Simulation summary

Li5YS4 (C2/m), temperature: 300 / r2SCAN+rVV10 / lattice thermal conductivity κL in the c direction at 300 K from the phonon BTE with the r2SCAN functional 1.74 W/mK
LiNbO3-type TiZnO3 / r2SCANh / enthalpy of formation -2.67 eV per atom; vs expt.: TiZnO3 (R-3): formation enthalpy = -309.1 kcal/mol (298 K)
Sc2GeI2 (No. 166) / r2SCAN+rVV10 / net magnetization 0.00 μB/atom
Mg2CaN2 (No. 164) / r2SCAN+rVV10 / net magnetization 0.00 μB/atom
Al2Ag10Ca (No. 71) / r²SCAN / enthalpy of formation -0.10 eV per atom
Zn2SrSb2 (No. 164) / r2SCAN+rVV10 / modulus of elasticity in shear 17 GPa / E 47 GPa
D0a Ni3Mo / r²SCAN / net magnetization 0.00 μB/atom
chalcopyrite SnMgAs2 / HSE / min[E_CB2(k) − E_CB1(k)] for k near the CBM (HSE06, up to 5 eV) 0.68 eV